Simulation summary

According to r2SCAN molecular dynamics, the recoil ejection of Ti from the surface of (100) surface of TiN, bare before 1.4 N per nm² were replaced by O (0 K, 0.71 nm² cell, one trajectory: Ti kicked outward along the normal with 8.854 eV, 4 Ti-N and 1 Ti-O bonds to the surface, 0.20 Å below the topmost atom) has a displacement of Ti along the outward surface normal after 9.01 fs of 0.53 Å, a displacement of Ti along the outward surface normal after 18.96 fs of 1.06 Å, a displacement of Ti along the outward surface normal after 28.37 fs of 1.50 Å, a displacement of Ti along the outward surface normal after 42.15 fs of 2.03 Å, a displacement of Ti along the outward surface normal after 58.84 fs of 2.52 Å and a displacement of Ti along the outward surface normal after 81.29 fs of 3.04 Å.